Computed values

With HSE06 on r2SCAN geometries, we obtain for an O atom (bonded to 1 In, 1 Ga and 2 Zn; 3.26 Å from the defect) at an O vacancy (charge +2; the missing O was bonded to 3 In; nearest metals In at 2.3 Å, In at 2.4 Å, In at 3.0 Å, Ga at 3.5 Å and In at 3.6 Å) in low-density non-crystalline InGaZnO4 (mass density 5.53 g/cm³) (remark: such values missed their lab check; a learned potential made the glass; includes a lasting rearrangement of the glass) a ¹⁷O quadrupolar coupling constant C_Q of -2.27 MHz.